SnZr2N (space group P6_3/mmc) by r²SCAN → reflectance trough wavelength 650 nm, dip reflectance 50 %
YAcWO6 (space group P312) by r²SCAN → r2SCAN gap without SOC 3.65 eV
HfTiFeCo (space group F-43m) by r²SCAN → DOS at the Fermi level (SOC included) 0.39 per eV per atom, E_coh (SOC) 5.26 eV atom⁻¹
BiAuSr (space group P6_3/mmc) by r²SCAN+rVV10 (remark: metallic, and in good metals electrons carry most of the heat) → bulk-to-shear modulus ratio 1.99, speed of sound (longitudinal) 2.99 km s⁻¹, shear-wave speed c_s 1.64 km s⁻¹, Debye-averaged speed of sound 1.83 km s⁻¹, Debye characteristic temperature 177 K, κ_min 0.37 W/(m K)
Mn2Te2Se (space group R-3m) by r²SCAN+rVV10 → interband contribution to ε_2 at 0.5 eV 34, interband contribution to ε_2 at 0.75 eV 32, interband contribution to ε_2 at 1 eV 20, interband contribution to ε_2 at 1.25 eV 21, interband contribution to ε_2 at 1.5 eV 16, interband contribution to ε_2 at 2 eV 9.9
Rh3DyC (space group Pm-3m) by r²SCAN → interband contribution to ε_2 at 0.5 eV 19, interband contribution to ε_2 at 0.75 eV 22, interband contribution to ε_2 at 1 eV 24, interband contribution to ε_2 at 1.25 eV 28, interband contribution to ε_2 at 1.5 eV 24, interband contribution to ε_2 at 2 eV 21
PbGe3S4 (space group Pm) by r²SCAN + spin-orbit coupling → spin splitting of the valence band 4 meV, α (VB spin splitting) 0.15 eV Å, magnitude of the conduction-band spin splitting 270 meV, SOC-induced spin-splitting parameter α (conduction band) 1.1 eV Å
InZn2Sc (space group Cmcm) by r²SCAN → formation energy -0.33 eV atom⁻¹
Sn2PdMg (space group Cmcm) by r²SCAN → interband contribution to ε_2 at 0.5 eV 45, interband contribution to ε_2 at 0.75 eV 63, interband contribution to ε_2 at 1 eV 59, interband contribution to ε_2 at 1.25 eV 39, interband contribution to ε_2 at 1.5 eV 29, interband contribution to ε_2 at 2 eV 23
Ga7Cu2Sr3 (space group R-3m) by r²SCAN → interband contribution to ε_2 at 3 eV 11, interband contribution to ε_2 at 5 eV 5.8
PuLiO2 (space group P2_1/c) by r²SCAN → m_e* at 5° from [10−1] 1.2 m_0, m_e*[010] 6.5 m_0, m_e* at 2° from [101] 8.8 m_0
Mn4Ni5Zn (space group P4/mmm) by r²SCAN → mean atomic volume 12.3 Å3/atom